{"formula": "RbGaPH", "sg": "No. 156", "xc": "PBEsol", "elastic modulus C13 [GPa]": 20.49, "elastic modulus C33 [GPa]": 45.68, "elastic modulus C44 [GPa]": 25.70, "Poisson's ratio from the Hill-averaged bulk and shear moduli": 0.231, "polycrystalline longitudinal sound velocity [km/s]": 4.430, "polycrystalline transverse sound velocity [km/s]": 2.622}
{"formula": "VCrW", "sg": "I4mm", "xc": "PBEsol", "elastic modulus C13 [GPa]": 169.9, "elastic modulus C33 [GPa]": 463.2, "elastic modulus C44 [GPa]": 90.89, "Poisson's ratio from the Hill-averaged bulk and shear moduli": 0.316, "polycrystalline longitudinal sound velocity [km/s]": 5.891, "polycrystalline transverse sound velocity [km/s]": 3.054}
{"formula": "TaAg2In", "sg": "No. 99", "xc": "PBEsol", "elastic modulus C13 [GPa]": 109.9, "elastic modulus C33 [GPa]": 160.5, "elastic modulus C44 [GPa]": 61.29, "orientationally averaged unscreened plasma frequency [eV]": 4.667, "ħω_p,ab [eV]": 5.009, "ωp ∥ c [eV]": 3.894}
{"formula": "ordered WVS0.5Se3.5", "sg": "No. 156", "xc": "rVV10", "elastic modulus C13 [GPa]": 13.55, "elastic modulus C33 [GPa]": 52.77, "elastic modulus C44 [GPa]": 11.09, "largest local spin magnetic moment μ_spin [Bohr magnetons]": 0.926, "Poisson's ratio from the Hill-averaged bulk and shear moduli": 0.256}
{"formula": "IrRh", "sg": "No. 166", "xc": "r²SCAN", "elastic modulus C13 [GPa]": 168.1, "elastic modulus C33 [GPa]": 640.5, "elastic modulus C44 [GPa]": 180.8, "Poisson's ratio from the Hill-averaged bulk and shear moduli": 0.248, "polycrystalline longitudinal sound velocity [km/s]": 5.864, "polycrystalline transverse sound velocity [km/s]": 3.396}
{"formula": "RbInS2", "sg": "No. 166", "xc": "PBEsol", "elastic modulus C13 [GPa]": 28.06, "elastic modulus C33 [GPa]": 84.13, "elastic modulus C44 [GPa]": 24.76, "Poisson's ratio from the Hill-averaged bulk and shear moduli": 0.286, "polycrystalline longitudinal sound velocity [km/s]": 4.238, "polycrystalline transverse sound velocity [km/s]": 2.321}
{"formula": "TiSn3S8", "sg": "No. 166", "xc": "PBEsol", "elastic modulus C13 [GPa]": 21.49, "elastic modulus C33 [GPa]": 87.69, "elastic modulus C44 [GPa]": 24.94, "Poisson's ratio from the Hill-averaged bulk and shear moduli": 0.243, "polycrystalline longitudinal sound velocity [km/s]": 4.272, "polycrystalline transverse sound velocity [km/s]": 2.489}
{"formula": "VWSe3Te", "sg": "No. 156", "xc": "rVV10", "elastic modulus C13 [GPa]": 12.78, "elastic modulus C33 [GPa]": 53.17, "elastic modulus C44 [GPa]": 11.20, "largest local spin magnetic moment μ_spin [Bohr magnetons]": 0.853, "Poisson's ratio from the Hill-averaged bulk and shear moduli": 0.259}
{"formula": "HfMn2Pt9", "sg": "P-3m1", "xc": "r²SCAN", "elastic modulus C13 [GPa]": 154.5, "elastic modulus C33 [GPa]": 394.5, "elastic modulus C44 [GPa]": 84.78, "largest local spin magnetic moment μ_spin [Bohr magnetons]": 4.213, "Poisson's ratio from the Hill-averaged bulk and shear moduli": 0.322, "polycrystalline longitudinal sound velocity [km/s]": 4.425}
{"formula": "Be2Hg2Zn3Te7", "sg": "No. 160", "xc": "PBEsol", "elastic modulus C13 [GPa]": 31.18, "elastic modulus C33 [GPa]": 98.85, "elastic modulus C44 [GPa]": 19.61, "Poisson's ratio from the Hill-averaged bulk and shear moduli": 0.305, "polycrystalline longitudinal sound velocity [km/s]": 3.499, "polycrystalline transverse sound velocity [km/s]": 1.853}
{"formula": "RuRh2Pt", "sg": "No. 119", "xc": "HSE06", "elastic modulus C13 [GPa]": 218.0, "elastic modulus C33 [GPa]": 483.2, "elastic modulus C44 [GPa]": 216.7, "Poisson's ratio from the Hill-averaged bulk and shear moduli": 0.255, "polycrystalline longitudinal sound velocity [km/s]": 6.028, "polycrystalline transverse sound velocity [km/s]": 3.455}
{"formula": "Li2HfBr6", "sg": "No. 162", "xc": "LDA", "elastic modulus C13 [GPa]": 8.76, "elastic modulus C33 [GPa]": 36.60, "elastic modulus C44 [GPa]": 8.44, "Poisson's ratio from the Hill-averaged bulk and shear moduli": 0.252}
{"formula": "InGa5P4As2", "sg": "No. 156", "xc": "PBEsol", "elastic modulus C13 [GPa]": 37.33, "elastic modulus C33 [GPa]": 157.0, "elastic modulus C44 [GPa]": 38.52, "Poisson's ratio from the Hill-averaged bulk and shear moduli": 0.253, "empirical-model Hv [GPa]": 6.690, "polycrystalline longitudinal sound velocity [km/s]": 5.349}
{"formula": "LaAgPdIn", "sg": "R3m", "xc": "PBEsol", "elastic modulus C13 [GPa]": 47.55, "elastic modulus C33 [GPa]": 72.64, "elastic modulus C44 [GPa]": 29.02, "orientationally averaged unscreened plasma frequency [eV]": 4.621, "ħω_p,ab [eV]": 5.241, "ωp ∥ c [eV]": 3.021}
{"formula": "BaGa2O4", "sg": "No. 88", "xc": "HSE06", "elastic modulus C13 [GPa]": 103.3, "elastic modulus C33 [GPa]": 257.6, "elastic modulus C44 [GPa]": 18.68, "Poisson's ratio from the Hill-averaged bulk and shear moduli": 0.393, "polycrystalline longitudinal sound velocity [km/s]": 4.956, "polycrystalline transverse sound velocity [km/s]": 2.085}
{"formula": "RuPt2Zn", "sg": "No. 123", "xc": "PBEsol", "elastic modulus C13 [GPa]": 205.8, "elastic modulus C33 [GPa]": 329.9, "elastic modulus C44 [GPa]": 109.6, "orientationally averaged unscreened plasma frequency [eV]": 5.682, "ħω_p,ab [eV]": 5.554, "ωp ∥ c [eV]": 5.928}
{"formula": "Cs3AuCl2", "sg": "I4/mmm", "xc": "rev-vdW-DF2", "elastic modulus C13 [GPa]": 2.45, "elastic modulus C33 [GPa]": 32.91, "elastic modulus C44 [GPa]": 3.15, "Poisson's ratio from the Hill-averaged bulk and shear moduli": 0.288, "polycrystalline longitudinal sound velocity [km/s]": 2.236, "polycrystalline transverse sound velocity [km/s]": 1.221}
{"formula": "WRu2Zn", "sg": "No. 123", "xc": "HSE06", "elastic modulus C13 [GPa]": 168.5, "elastic modulus C33 [GPa]": 335.9, "elastic modulus C44 [GPa]": 119.6, "Poisson's ratio from the Hill-averaged bulk and shear moduli": 0.304, "polycrystalline longitudinal sound velocity [km/s]": 5.433, "polycrystalline transverse sound velocity [km/s]": 2.884}
{"formula": "Ag2WSe4", "sg": "No. 121", "xc": "rVV10", "elastic modulus C13 [GPa]": 15.28, "elastic modulus C33 [GPa]": 26.50, "elastic modulus C44 [GPa]": 12.55, "Poisson's ratio from the Hill-averaged bulk and shear moduli": 0.272}
{"formula": "BaInGaTe4", "sg": "P-42m", "xc": "PBEsol", "elastic modulus C13 [GPa]": 13.73, "elastic modulus C33 [GPa]": 54.81, "elastic modulus C44 [GPa]": 12.35, "Poisson's ratio from the Hill-averaged bulk and shear moduli": 0.267, "polycrystalline longitudinal sound velocity [km/s]": 2.689, "polycrystalline transverse sound velocity [km/s]": 1.517}
{"formula": "YZrP2", "sg": "No. 166", "xc": "PBEsol", "elastic modulus C13 [GPa]": 85.50, "elastic modulus C33 [GPa]": 185.3, "elastic modulus C44 [GPa]": 102.5, "Poisson's ratio from the Hill-averaged bulk and shear moduli": 0.242, "polycrystalline longitudinal sound velocity [km/s]": 6.512, "polycrystalline transverse sound velocity [km/s]": 3.798}
{"formula": "AgYPd2", "sg": "No. 123", "xc": "HSE06", "elastic modulus C13 [GPa]": 69.29, "elastic modulus C33 [GPa]": 178.8, "elastic modulus C44 [GPa]": 44.05, "Poisson's ratio from the Hill-averaged bulk and shear moduli": 0.339}
{"formula": "ordered Rb0.5Na0.5LiSe", "sg": "No. 99", "xc": "PBEsol", "elastic modulus C13 [GPa]": 15.77, "elastic modulus C33 [GPa]": 27.48, "elastic modulus C44 [GPa]": 8.77, "Poisson's ratio from the Hill-averaged bulk and shear moduli": 0.268, "polycrystalline longitudinal sound velocity [km/s]": 3.487, "polycrystalline transverse sound velocity [km/s]": 1.962}
{"formula": "TaRh2Al", "sg": "No. 123", "xc": "HSE06", "elastic modulus C13 [GPa]": 167.2, "elastic modulus C33 [GPa]": 392.2, "elastic modulus C44 [GPa]": 131.9, "Poisson's ratio from the Hill-averaged bulk and shear moduli": 0.289, "polycrystalline longitudinal sound velocity [km/s]": 5.784, "polycrystalline transverse sound velocity [km/s]": 3.150}